With RPBE, we obtain for a sheet of Al7GaTe2Se2S4 (remark: doubtful: it includes the strain energy of another functional's geometry) an alloy formation energy referenced to the corresponding Al4TeSeS2 and Ga4TeSeS2 sheets of -8.458 meV atom⁻¹.